Simulation summary

| compound | system | method | remark | smallest bonded Ni–Si distance [Å] | maximum bond distance r_max(Ni–Si) [Å] | Ni–S bond length to the adsorbate [Å] |
|---|---|---|---|---|---|---|
| bare NiSi(010), in the setting Pnma, whose b is the shortest axis | surface Ni atom (bonded to 4 Si, and to S of the adsorbate; 0.1 Å above the adsorbate-free surface's top heavy atom) beside intact adsorbed COS, coverage 0.89 per nm² | r2SCAN+rVV10 | the thin slab distorts; the surface is metastable, as it has a lower form | 2.23 | 2.33 | 2.40 |